Computed values

Formula; Symmetry; Case; Functional; Remark; Result
NbSi4C5; Cm; -; DFT-PBEsol; -; "unit-cell edge length a 5.415 angstrom; unit-cell parameter b 15.99 angstrom; lattice constant c 3.103 angstrom"
trigonal ScIn2Al3N6; P3m1; Sn incorporated on the In sublattice (site 1 of 2), 1-in-6 replacement; DFT (r2SCAN); doubtful: it includes the strain energy of another functional's geometry; ΔE_sub 0.7 eV
MgCu2-type cerium dialuminide; -; neutral vacant Ce site, 24-atom supercell; DFT-PBEsol; -; "total magnetic moment per cell 5.812 Bohr magnetons; maximum atom-resolved spin moment 0.659 Bohr magnetons"
Al8AsP7; P3m1; -; GFN1-xTB (tight binding); -; "polycrystalline shear modulus in the Voigt-Reuss-Hill approximation 36.27 GPa; modulus of elasticity (Hill average) 92.58 GPa; frequency of the highest optical mode at Γ in the computed cell 384.1 cm-1; mixing energy relative to AlAs and AlP in the P63mc structure -12.30 meV/atom; Poisson's ratio (Voigt–Reuss–Hill average) 0.276; Vickers hardness predicted by an empirical model 5.477 GPa"
orthorhombic MgNi2AgGe2 (100) surface; Pmn2_1; thickness t = 6.1 Å; DFT-PBE; -; work function Φ 4.3 eV
4H-carborundum; P6_3mc; Bi incorporated on the Si sublattice (site 1 of 2), 1-in-16 replacement; DFT-PBE; doubtful: it includes the strain energy of another functional's geometry; ΔE_sub 6.7 eV
Pt3Au; Pm-3m; (111) surface, 11.6 Å film; DFT-PBEsol; -; work function Φ 5.9 eV
wurtzite boron monophosphide; -; neutral P self-interstitial, 36-atom supercell; DFT-PBEsol; doubtful; "total magnetic moment per cell 0.000 Bohr magnetons; maximum atom-resolved spin moment 0.000 Bohr magnetons"
Ba2AgAuBi2; P-6m2; -; DFT-PBE; -; formation enthalpy -0.7 eV/atom
orthorhombic Ni2CuAg3; Amm2; -; DFT-PBEsol; -; mixing energy relative to NiCu2 and NiAg2 in the I4/mmm structure 37.67 meV/atom
orthorhombic InGaSb2 (100) surface; Pmn2_1; thickness t = 8.8 Å; hybrid DFT (HSE06); -; ionisation energy 5.1 eV
TaWO4; Cmmm; (100) surface, 10.5 Å film; DFT-PBE; doubtful: it includes the strain energy of another functional's geometry; surface energy per unit area 1.5 J/m^2